Calculated properties

Hf6CuZn5 (Immm) by SevenNet-0 (machine-learned potential) → lowest optical-branch frequency at the BZ center (negative for an imaginary mode) 33.88 cm^-1